First-principles data

LDA gives interstitial Cl in Ti3NbC2 in R-3m a Cl binding energy (one added atom) of 1.98 eV, a volume occupied by a single inserted Cl atom of 12.4 Å3 and a change in total magnetization of the cell upon insertion of one Cl atom of 0.00 Bohr magnetons. the study of a defect (r2SCAN, against HSE06's band edges) gives P substituting for S (P_S) in monoclinic In2ZnAg2S5 in Cm, #8 a formation energy of the defect with the Fermi level at mid-gap, under growth conditions that favour it of 1.01 eV. a hydrogen-like model (on r2SCAN's band mass) predicts that Sb on Ge's site in Ga2GeS in I-42d (remark: a hydrogen-like estimate) has a HSE06 donor charge transition level below the conduction band minimum of 0.01 eV and a deepest defect energy level above the VBM or below the CBM, whichever is closer (DFT-HSE06) of 0.01 eV. r2SCAN+rVV10 predicts that monoclinic Ba2Sb3 in P21/c, #14 has a minimum anti-site pair energy of 2.11 eV. r2SCAN with the RPA's correction predicts that a neutral Zn vacancy (V_Zn) in wurtzite-derived MoZn3N4 has a Zn vacancy formation energy with RPA correction of 5.33 eV. r2SCAN predicts that orthorhombic Hg3AsO7B in Pna21, #33 has an ε_elec from r2SCAN of 4.35. r2SCAN gives cubic Co7Hf4Ge6 in Im-3m, #229 a bulk modulus B of 175 GPa. HSE06 gives Ca3PdV12O32 in P-1 a calculated VBM–CBM gap of 2.15 eV.